r2SCAN gives ordered Zr0.5Ti0.5Nb2 (space group P-3m1) a logarithmic moment ω_log of the Eliashberg spectral function at the r2SCAN level of 13.1 meV, a r2SCAN London penetration depth λL in the clean limit of 67 nm, a clean-limit coherence length (r2SCAN) of 12 nm, a Fermi-surface variation of the superconducting energy gap Δ calculated with r2SCAN of 18 % and a λ⟨ω²⟩ (r2SCAN) of 310 meV².
r2SCAN predicts that hexagonal PtPb has a logarithmic moment ω_log of the Eliashberg spectral function at the r2SCAN level of 7.4 meV, a r2SCAN London penetration depth λL in the clean limit of 38 nm, a clean-limit coherence length (r2SCAN) of 276 nm, a Fermi-surface variation of the superconducting energy gap Δ calculated with r2SCAN of 66 % and a λep⟨(ħω)²⟩ of 57 meV².
r2SCAN predicts that Ti3In (space group Pm-3n) has a logarithmic moment ω_log of the Eliashberg spectral function at the r2SCAN level of 18.0 meV, a r2SCAN London penetration depth λL in the clean limit of 90 nm, a clean-limit coherence length (r2SCAN) of 64 nm, a Fermi-surface variation of the superconducting energy gap Δ calculated with r2SCAN of 33 % and a λ⟨ω²⟩ (r2SCAN) of 255 meV².
r2SCAN gives LuYRh2 (space group Fm-3m) a logarithmic moment ω_log of the Eliashberg spectral function at the r2SCAN level of 10.6 meV and a λep⟨(ħω)²⟩ of 16 meV².
r2SCAN gives Li2PdSi2 (space group I4_1/amd) a logarithmic moment ω_log of the Eliashberg spectral function at the r2SCAN level of 21.5 meV, a r2SCAN London penetration depth λL in the clean limit of 41 nm, a clean-limit coherence length (r2SCAN) of 813 nm, a Fermi-surface variation of the superconducting energy gap Δ calculated with r2SCAN of 47 % and a λ⟨ω²⟩ (r2SCAN) of 348 meV².
r2SCAN gives AuGa2 (space group Fm-3m) a logarithmic moment ω_log of the Eliashberg spectral function at the r2SCAN level of 8.8 meV, a r2SCAN London penetration depth λL in the clean limit of 32 nm, a clean-limit coherence length (r2SCAN) of 952 nm, a Fermi-surface variation of the superconducting energy gap Δ calculated with r2SCAN of 34 % and a λep⟨(ħω)²⟩ of 96 meV².
r2SCAN predicts that Cu2TlGa5 (space group P4/nmm) has a logarithmic moment ω_log of the Eliashberg spectral function at the r2SCAN level of 8.2 meV, a r2SCAN London penetration depth λL in the clean limit of 40 nm, a clean-limit coherence length (r2SCAN) of 303 nm, a Fermi-surface variation of the superconducting energy gap Δ calculated with r2SCAN of 47 % and a λ⟨ω²⟩ (r2SCAN) of 109 meV².
r2SCAN gives Th4Si3Te2 (space group P-3m1) a logarithmic moment ω_log of the Eliashberg spectral function at the r2SCAN level of 13.4 meV and a λ⟨ω²⟩ (r2SCAN) of 113 meV².
r2SCAN predicts that Li5Tl2 (space group R-3m) has a logarithmic moment ω_log of the Eliashberg spectral function at the r2SCAN level of 9.8 meV, a r2SCAN London penetration depth λL in the clean limit of 43 nm, a clean-limit coherence length (r2SCAN) of 568 nm, a Fermi-surface variation of the superconducting energy gap Δ calculated with r2SCAN of 30 %, a λ⟨ω²⟩ (r2SCAN) of 241 meV² and a μ₀H_c(0 K) of 11 mT.
r2SCAN predicts that Ba2SrCa (space group Fm-3m) has a logarithmic moment ω_log of the Eliashberg spectral function at the r2SCAN level of 4.3 meV and a λ⟨ω²⟩ (r2SCAN) of 17 meV².
r2SCAN predicts that Zr2TcIr (space group Fm-3m) has a logarithmic moment ω_log of the Eliashberg spectral function at the r2SCAN level of 20.4 meV and a λep⟨(ħω)²⟩ of 66 meV².
r2SCAN gives Mg2IrH2 (space group Cmcm) a logarithmic moment ω_log of the Eliashberg spectral function at the r2SCAN level of 24.9 meV and a λ⟨ω²⟩ (r2SCAN) of 534 meV².
r2SCAN gives LiCuSb (space group F-43m) a logarithmic moment ω_log of the Eliashberg spectral function at the r2SCAN level of 15.1 meV and a λ⟨ω²⟩ (r2SCAN) of 143 meV².
r2SCAN predicts that Ba2Nb5O9 (space group P4/mmm) has a logarithmic moment ω_log of the Eliashberg spectral function at the r2SCAN level of 33.3 meV and a λ⟨ω²⟩ (r2SCAN) of 363 meV².
r2SCAN gives Mg9AgSi5 (space group I-4) a logarithmic moment ω_log of the Eliashberg spectral function at the r2SCAN level of 22.8 meV and a λ⟨ω²⟩ (r2SCAN) of 154 meV².
r2SCAN predicts that Y3GaAlSi4 (space group P3m1) has a logarithmic moment ω_log of the Eliashberg spectral function at the r2SCAN level of 16.3 meV, a r2SCAN London penetration depth λL in the clean limit of 61 nm, a clean-limit coherence length (r2SCAN) of 93 nm, a Fermi-surface variation of the superconducting energy gap Δ calculated with r2SCAN of 31 % and a λ⟨ω²⟩ (r2SCAN) of 405 meV².
r2SCAN predicts that PdIn2Te3 (space group R-3m) has a logarithmic moment ω_log of the Eliashberg spectral function at the r2SCAN level of 6.6 meV, a r2SCAN London penetration depth λL in the clean limit of 57 nm, a clean-limit coherence length (r2SCAN) of 98 nm, a Fermi-surface variation of the superconducting energy gap Δ calculated with r2SCAN of 43 % and a λ⟨ω²⟩ (r2SCAN) of 71 meV².
r2SCAN predicts that RhBe5 (space group F-43m) has a logarithmic moment ω_log of the Eliashberg spectral function at the r2SCAN level of 39.6 meV, an intrinsic London penetration depth of 40 nm, a clean-limit coherence length (r2SCAN) of 381 nm, a Fermi-surface variation of the superconducting energy gap Δ calculated with r2SCAN of 36 % and a λ⟨ω²⟩ (r2SCAN) of 1170 meV².
r2SCAN predicts that LiRh3H8 (space group Pm-3m) has a logarithmic moment ω_log of the Eliashberg spectral function at the r2SCAN level of 27.1 meV, a r2SCAN London penetration depth λL in the clean limit of 76 nm, a clean-limit coherence length (r2SCAN) of 7 nm, a Fermi-surface variation of the superconducting energy gap Δ calculated with r2SCAN of 61 % and a λ⟨ω²⟩ (r2SCAN) of 5584 meV².
r2SCAN gives SrPtAl2 (space group Cmcm) a logarithmic moment ω_log of the Eliashberg spectral function at the r2SCAN level of 16.6 meV, a r2SCAN London penetration depth λL in the clean limit of 54 nm, a clean-limit coherence length (r2SCAN) of 3676 nm and a λep⟨(ħω)²⟩ of 177 meV².
r2SCAN predicts that ScMo2B4 (space group Immm) has a logarithmic moment ω_log of the Eliashberg spectral function at the r2SCAN level of 29.4 meV, a r2SCAN London penetration depth λL in the clean limit of 52 nm, a clean-limit coherence length (r2SCAN) of 901 nm, a Fermi-surface variation of the superconducting energy gap Δ calculated with r2SCAN of 102 % and a λ⟨ω²⟩ (r2SCAN) of 683 meV².
r2SCAN predicts that Pt3Ga (space group P4/mbm) has a logarithmic moment ω_log of the Eliashberg spectral function at the r2SCAN level of 10.2 meV, a r2SCAN London penetration depth λL in the clean limit of 64 nm, a clean-limit coherence length (r2SCAN) of 3063 nm, a λ⟨ω²⟩ (r2SCAN) of 56 meV² and a μ₀H_c(0 K) of 1 mT.
r2SCAN predicts that Ti2Nb8Cu (space group I4/mmm) has a logarithmic moment ω_log of the Eliashberg spectral function at the r2SCAN level of 13.5 meV, a r2SCAN London penetration depth λL in the clean limit of 52 nm, a clean-limit coherence length (r2SCAN) of 18 nm, a Fermi-surface variation of the superconducting energy gap Δ calculated with r2SCAN of 30 %, a λ⟨ω²⟩ (r2SCAN) of 337 meV² and a μ₀H_c(0 K) of 254 mT.
r2SCAN predicts that SrRh3B2 (space group P6/mmm) has a logarithmic moment ω_log of the Eliashberg spectral function at the r2SCAN level of 26.3 meV and a λ⟨ω²⟩ (r2SCAN) of 233 meV².
r2SCAN predicts that BaIr2H7 (space group Cmmm) has a logarithmic moment ω_log of the Eliashberg spectral function at the r2SCAN level of 59.4 meV, a r2SCAN London penetration depth λL in the clean limit of 48 nm, a clean-limit coherence length (r2SCAN) of 747 nm, a Fermi-surface variation of the superconducting energy gap Δ calculated with r2SCAN of 139 % and a λ⟨ω²⟩ (r2SCAN) of 3172 meV².
r2SCAN gives Th2Bi (space group I4/mmm) a logarithmic moment ω_log of the Eliashberg spectral function at the r2SCAN level of 7.7 meV and a λep⟨(ħω)²⟩ of 32 meV².
r2SCAN predicts that Ti5ON4 (space group Immm) has a logarithmic moment ω_log of the Eliashberg spectral function at the r2SCAN level of 26.6 meV, an intrinsic London penetration depth of 40 nm, a clean-limit coherence length (r2SCAN) of 14 nm, a Fermi-surface variation of the superconducting energy gap Δ calculated with r2SCAN of 34 % and a λ⟨ω²⟩ (r2SCAN) of 1355 meV².
r2SCAN predicts that Th2Ge (space group I4/mcm) has a logarithmic moment ω_log of the Eliashberg spectral function at the r2SCAN level of 10.4 meV and a λep⟨(ħω)²⟩ of 40 meV².
r2SCAN predicts that ordered Ba0.75Sr0.25Sn0.75Si0.25 (space group Amm2) has a logarithmic moment ω_log of the Eliashberg spectral function at the r2SCAN level of 9.3 meV and a λep⟨(ħω)²⟩ of 30 meV².
r2SCAN gives CaPdH2 (space group P4/mmm) a logarithmic moment ω_log of the Eliashberg spectral function at the r2SCAN level of 40.7 meV, a r2SCAN London penetration depth λL in the clean limit of 39 nm, a clean-limit coherence length (r2SCAN) of 1428 nm, a Fermi-surface variation of the superconducting energy gap Δ calculated with r2SCAN of 123 %, a λ⟨ω²⟩ (r2SCAN) of 2180 meV² and a μ₀H_c(0 K) of 5 mT.
r2SCAN predicts that SrAgAl (space group P2_13) has a logarithmic moment ω_log of the Eliashberg spectral function at the r2SCAN level of 9.1 meV and a λep⟨(ħω)²⟩ of 58 meV².
r2SCAN predicts that LaY2B6C3 (space group R-3m) has a logarithmic moment ω_log of the Eliashberg spectral function at the r2SCAN level of 45.1 meV, a r2SCAN London penetration depth λL in the clean limit of 66 nm, a clean-limit coherence length (r2SCAN) of 240 nm, a Fermi-surface variation of the superconducting energy gap Δ calculated with r2SCAN of 25 % and a λ⟨ω²⟩ (r2SCAN) of 1855 meV².